Crystal	Case	Method	Remark	Segregation energy from a substitutional site in bulk Cu (negative if bound) [eV]
Ta solute at the Σ5(310)[001] STGB in fcc Cu	one solute per 0.81 nm² of GB, occupying the Cu site that is most compressed	r2SCAN	this method missed its lab check	0.41